Calculated properties

Formula & Space group & System & Theory & Remark & Result \\
\hline
barium platinum silicide (BaPtSi) & P213 & (001) surface plane, film thickness 6.6 Å & PBEsol & - & electron work function 3.19 eV \\
Al4Te2SeS & P3m1 & - & HSE06@PBE & - & calculated largest energy gap near the Fermi level 1.550 eV; calculated occupied-unoccupied gap 1.550 eV \\
zirconium chloride (ZrCl) & R-3m & sheet, 2-layer stack & r2SCAN & - & electron work function 3.78 eV \\
copper oxide (CuO) & - & sheet & PBEsol & - & electron work function 4.96 eV \\
TiTaGe2Si2 & C2 & Hf substituting for Ta, 1 in 6 & PBEsol & - & energy of substitution -0.40 eV \\
Sn3SSe5 & - & neutral vacant Se site (VSe) (site 2 of 5) in a sheet, vs. pure elements, 27 atoms/cell & r2SCAN & doubtful & E_f 1.83 eV \\
W2MoSi6 & Fmmm & (110) surface, 7.8 Å film & PBE & - & density of states within about 0.2 eV of the Fermi energy 0.427 states/eV per atom \\
GaAlAsSb & R3m & Se substituting for As, under +2% of biaxial strain in the (0001) plane (on the ordered crystal's own axes), 1 in 7 & r2SCAN & doubtful: it includes the strain energy of another functional's geometry & energy of substitution 0.51 eV \\
scandium aluminum indium nitride (Sc8AlInN10) & P-1 & - & LDA & - & hole conductivity effective mass (directional harmonic mean) 0.461 mₑ \\
barium scandium tantalum oxide (Ba2ScTaO6) & Pmm2 & Cl dopant on an O site (ClO) (site 1 of 5), substituted fraction x = 1/24 & PBE & doubtful & net μ_spin per cell 0.333 Bohr magnetons; maximum local spin moment 0.103 Bohr magnetons \\
MnNiP & Pnma & (010) surface, 3.4 Å film & PBE & doubtful: it includes the strain energy of another functional's geometry & surface energy γ 1.85 J m-2 \\
ordered Sn0.5Si0.5O2 & Pmn21 & - & HSE06@PBE & - & calculated band gap Eg 3.95 eV \\
tantalum tin selenide (TaSnSe4) & P2/m & Ga dopant on a Sn site (GaSn), substituted fraction x = 1/4 & rev-vdW-DF2 & - & energy of substitution -0.13 eV \\
MnPSe3 & C2/m & sheet, 2-layer stack & rev-vdW-DF2 & - & density of states within about 0.2 eV of the Fermi energy 0.411 states/eV per atom; spin polarization ratio near the Fermi energy 50.81 %; maximum local spin moment 4.022 Bohr magnetons \\
BiSbSe3 & R3m & - & PET-OMat-S+D3(BJ) (machine-learned potential) & - & frequency of the lowest Γ-point optical mode (negative values denote imaginary frequencies) 47.71 cm⁻¹ \\
zirconium platinum silicide (ZrPtSi2) & Pmn21 & - & PBE & - & density of states within about 0.4 eV of the Fermi energy 0.347 states/eV per atom \\
Ta2CSe & P-6m2 & - & PBE & without LO-TO splitting & highest Γ-point phonon frequency 531 cm⁻¹ \\
cadmium antimonide (CdSb) & Pbca & (001) surface plane, film thickness 8.7 Å & PBEsol & - & E_vac − E_VBM 4.46 eV \\
zinc-blende GeC & F-43m & As substituting for C, 1 in 16 & PBE+D3 & doubtful & net μ_spin per cell 0.340 Bohr magnetons; maximum local spin moment 0.007 Bohr magnetons \\
AlGa3N4 & P-43m & - & WC & doubtful: it includes the strain energy of another functional's geometry & ΔH_mix relative to GaN (F-43m) and AlN (F-43m) 0.880 meV atom⁻¹ \\
scandium indium gallium nitride (Sc3InGa2N6) & C2/m & - & PBEsol & - & transverse sound velocity vt of the polycrystalline aggregate 4.203 km/s; Debye temperature (elastic) 630.6 K \\
GaNbO4 & I-4m2 & (100) surface, 7.6 Å film & PBEsol & - & E_vac − E_VBM 7.22 eV \\
In3Al2P4As & Cm & neutral P self-interstitial (P_i), 30-atom host supercell & revPBE+D3(BJ) & - & calculated largest energy gap near the Fermi level 0.813 eV; calculated occupied-unoccupied gap 0.000 eV \\
ordered Hf0.25Ti0.75 & P4/mmm & Ta dopant on a Hf site (TaHf), substituted fraction x = 1/8 & PBE & - & a 2.993 Å; unit cell dimension c 8.283 Å; average distance from the dopant site to its 12 nearest neighbors 2.989 Å; volume change per atom -0.731 % \\
face-centered cubic Ir & - & (111) surface plane, film thickness 6.7 Å & BLYP & - & density of states within about 0.2 eV of the Fermi energy 1.354 states/eV per atom \\
Re & P63/mmc & (0001) surface plane, film thickness 11.2 Å & SevenNet-0 (machine-learned potential) & - & surface energy γ 2.19 J m-2 \\
Mg-In compound MgIn2 & - & (010) film, thickness ≈ 9 Å, indexed as {001} in the underlying tetragonal cell, Cd substituted for the outermost In & PBEsol+D3 & - & electron work function 3.81 eV \\
Ti2S2Se & P-3m1 & sheet, 2-layer stack & PBEsol & - & calculated band gap Eg 0.00 eV \\
Co2ZrSi2 & I4/mmm & (100) surface, 7.4 Å film & LDA & - & electron work function 4.79 eV \\
chromium manganese telluride (CrMn2Te3) & P-1 & - & PBEsol & - & a 3.981 Å; cell parameter along the b axis 6.109 Å; unit cell dimension c 10.53 Å \\
Si8Ge3C3Sn2 & P3m1 & - & MACE-MPA-0 (machine-learned potential) & doubtful: it relaxed to a cell whose proportions differ from the given one's by over 8% & c44 18.59 GPa; maximum phonon frequency at Γ (simulation cell) 634.0 cm⁻¹; ΔH_mix relative to Si4Ge3Sn (P3m1) and Si4C3Sn (P3m1) 71.47 meV atom⁻¹ \\
marcasite-type FeSe2 & Pnnm & (100) surface plane, film thickness 11.8 Å & r2SCAN & - & surface energy γ 1.73 J m-2 \\